- Ga3Mo4Lu2C3 i-MAX phase: r²SCAN ΔH_f -0.4 eV/atom
- bcc Na(100)/cubic KZnF3(100): r²SCAN+rVV10 (remark: this method failed a lab check: work of separation) work of separation (WoS) 1.08 J/m^2
- β-Al0.25Ga1.75O3/β-Al1.25In0.5Ga0.25O3 on β-Al1.25In0.5Ga0.25O3(010): a dielectric-dependent hybrid + spin-orbit coupling (remark: this method failed a lab check: barrier for holes) valence band step from β-Al1.25In0.5Ga0.25O3 to β-Al0.25Ga1.75O3 0.188 eV
- rhombohedral Ni3Se2(10-11)/tetragonal SnO2(110) interface: r²SCAN+rVV10 with HSE06 band edges (remark: this method failed a lab check: a barrier's change between two metals on one substrate) n-type Schottky barrier -0.246 eV, p-type Schottky barrier 3.10 eV
- Fm-3m Rh(110) on F-43m SiGe(110): r²SCAN+rVV10 minimum atom–atom distance between film and substrate 2.28 Å, dipole-induced potential shift at the interface -0.375 eV
- zinc-blende BeTe(110)/trigonal CaMg2As2(10-11): r²SCAN+rVV10 work of separation (WoS) 0.271 J/m^2, minimum atom–atom distance between film and substrate 2.36 Å, dipole-induced potential shift at the interface 0.335 eV
- Fm-3m RbCl(100) on C2/c GdNbO4(010), fit 2: r²SCAN+rVV10 work of separation (WoS) 0.330 J/m^2, minimum atom–atom distance between film and substrate 2.79 Å, dipole-induced potential shift at the interface -1.25 eV
- cubic HfRu(110)/cubic CdF2(110) interface, fit 3: r²SCAN+rVV10 with HSE06 band edges (remark: this method failed a lab check: a barrier's change between two metals on one substrate) n-type Schottky barrier 0.0361 eV, p-type Schottky barrier 5.19 eV
- Ta8Ge [R-3, no. 148]: r²SCAN bulk modulus B_0 194 GPa
- fcc Cu(111)/4H-CdBr2(0001) [4H polytype]: r²SCAN+rVV10 minimum atom–atom distance between film and substrate 2.87 Å, dipole-induced potential shift at the interface 0.567 eV
- F-43m GaP(110) on Pbca ZnAs(010): r²SCAN+rVV10 work of separation (WoS) 1.18 J/m^2, minimum atom–atom distance between film and substrate 2.30 Å, dipole-induced potential shift at the interface 0.382 eV
- tetragonal MgF2(100)/trigonal GeO2(10-11): r²SCAN+rVV10 minimum atom–atom distance between film and substrate 1.77 Å
- Cmce Ga(100) on Pmn21 Ag3PS4(010): r²SCAN+rVV10 with HSE06 band edges (remark: this method failed a lab check: a barrier's change between two metals on one substrate) n-type Schottky barrier 0.979 eV, p-type Schottky barrier 1.32 eV
- hexagonal Nb2AlC(0001)/hexagonal AlN(11-20), fit 3: r²SCAN+rVV10 minimum atom–atom distance between film and substrate 2.24 Å, dipole-induced potential shift at the interface 1.38 eV
- HfNi on amorphous HfO2: r²SCAN (remark: a learned potential made the glass) Φ_m of the separated electrode 3.60 eV, ideal work of separation with unrelaxed surfaces 3.49 J/m^2
- In0.5625Al0.0625Ga0.375As/In0.4375Al0.4375Ga0.125As interface on a (001) InP substrate: HSE06 + spin-orbit coupling conduction band step from In0.5625Al0.0625Ga0.375As to In0.4375Al0.4375Ga0.125As 0.419 eV, valence band step from In0.4375Al0.4375Ga0.125As to In0.5625Al0.0625Ga0.375As 0.183 eV, calculated E_g(In0.5625Al0.0625Ga0.375As) 0.691 eV, calculated E_g(In0.4375Al0.4375Ga0.125As) 1.29 eV
- rhombohedral CdCl2(0001)/orthorhombic K2S3(100): r²SCAN+rVV10 work of separation (WoS) 0.118 J/m^2, minimum atom–atom distance between film and substrate 3.27 Å, dipole-induced potential shift at the interface -0.0744 eV
- Ir(001)–LaScO3(100) interface: r²SCAN+rVV10 interfacial distance 1.58 Å
- Fm-3m TaC(100) on R3m GeTe(11-20): r²SCAN+rVV10 with HSE06 band edges (remark: this method failed a lab check: a barrier's change between two metals on one substrate) n-type Schottky barrier 0.525 eV
- LaSBr [Pnma]: r²SCAN+rVV10 bulk modulus B_0 60 GPa
- α-Ti3AlC2(0001)/orthorhombic GeSe(100): r²SCAN+rVV10 minimum atom–atom distance between film and substrate 2.45 Å, dipole-induced potential shift at the interface 1.18 eV
- P63mc GaN(0001)A on P63/mmc BN(0001): r²SCAN+rVV10 work of separation (WoS) 0.597 J/m^2, minimum atom–atom distance between film and substrate 1.58 Å, dipole-induced potential shift at the interface -0.465 eV
- Ga2Ta4N [P4/mmm, no. 123], (103) slab: r²SCAN surface formation energy 1.7 J/m^2
- HfPd3In2 [P4/mmm]: r²SCAN shear modulus 45 GPa, modulus of elasticity 121 GPa
- Pd11MgP2 [P4/mmm, no. 123], (101) slab: r²SCAN surface formation energy 1.6 J/m^2
- Fm-3m TiN(100) on Fd-3m Si(100): r²SCAN+rVV10 with HSE06 band edges (remark: this method failed a lab check: a barrier's change between two metals on one substrate) n-type Schottky barrier 0.652 eV, p-type Schottky barrier 0.464 eV [measured: TiN on Si: Schottky barrier for electrons = 0.55 eV ((100) face, n-type, polycrystalline contact, I-V), Schottky barrier for holes = 0.57 eV ((111) face, p-type, I-V)]
- P63mc BeO(10-10) on P-3m1 Mg3Sb2(0001), fit 2: r²SCAN+rVV10 work of separation (WoS) 1.02 J/m^2, minimum atom–atom distance between film and substrate 2.07 Å, dipole-induced potential shift at the interface 0.0327 eV
- cubic CaS(100)/marcasite-type OsSb2(010): r²SCAN+rVV10 work of separation (WoS) 0.354 J/m^2, minimum atom–atom distance between film and substrate 3.41 Å, dipole-induced potential shift at the interface -0.363 eV
- Hf7CuAl [Cmmm]: r²SCAN total magnetic moment per atom 0.0 μB per atom
- Mg4HgAl2Te8 [I-4m2], carriers: electrons: HSE minimum vertical separation between the two lowest conduction bands near the CBM (HSE06, up to 5 eV) 0.57 eV
- P63mc ZnO(11-20) on P63mc InN(10-10): r²SCAN+rVV10 with HSE06 band edges valence band step from InN to ZnO -0.951 eV, conduction band step from InN to ZnO 0.886 eV [measured: the interface of InN with ZnO: valence band offset = 0.82 eV (in size, (0001) face, photoemission), conduction band offset = 1.85 eV (in size, (0001) face, photoemission)]
- In0.4375Al0.5Ga0.0625As/GaSb0.9375As0.0625 interface on a (001) InP substrate: HSE06 + spin-orbit coupling conduction band step from In0.4375Al0.5Ga0.0625As to GaSb0.9375As0.0625 0.378 eV, valence band step from GaSb0.9375As0.0625 to In0.4375Al0.5Ga0.0625As -1.09 eV, calculated E_g(In0.4375Al0.5Ga0.0625As) 1.40 eV, calculated E_g(GaSb0.9375As0.0625) 0.688 eV